DFT results

Task: estimate the DFT (PBEsol) result for cubic Cs₂AgSbBr₆.
Answer: atomic volume 34 Å³/atom